Ti2TaRu in P4/mmm was studied in DFT (r2SCAN), where its resistivity times mean free path along worst axis equals 20.5 ×10⁻¹⁶ Ω m². Within DFT (r2SCAN), BaRh2Sn2 in I4/mmm, tetragonal is found to have an absorption of a small sphere in water (400 to 700 nm) of 20 μm²/μm³ and an absorption of a small sphere in water (700 to 1350 nm) of 7.2 μm²/μm³. Within r2SCAN+rVV10, PuTe3 in Cmcm, orthorhombic (remark: metallic, and in good metals electrons carry most of the heat) is found to have a bulk over shear modulus of 1.86, a longitudinal sound speed of 2.99 km/s, a transverse sound speed of 1.68 km/s, a mean sound speed of 1.87 km/s, a Debye temperature of 178 K and a minimum lattice thermal conductivity of 0.36 W/(m K). GeLa8P3Te4 in R-3m, rhombohedral was studied in r2SCAN+rVV10, where its nearest neighbours (La–P) equals 3.01 Å, its nearest neighbours (La–Ge) equals 3.03 Å and its nearest neighbours (La–Te) equals 3.26 Å. Within hybrid DFT (HSE06), InF2 in C2/m is found to have a calculated least direct gap of 3.45 eV and a calculated band gap with spin-orbit coupling of 3.30 eV. NaO4Pu in P21/c, monoclinic was studied in DFT (r2SCAN), where its sizes of spin moments (with spin-orbit coupling, Pu) equals 0.88 μB. CrTe6Ti2 in C2/m, monoclinic was studied in r2SCAN+rVV10, where its largest spin moment within a sphere equals 2.99 μB. Within r2SCAN with spin–orbit coupling, AgAlSeTe in Cc, monoclinic is found to have a valence spin splitting of 21 meV, a valence spin splitting coefficient α of 0.39 eV Å, a conduction spin splitting of 0.00 meV and a conduction spin splitting coefficient α of 0.14 eV Å.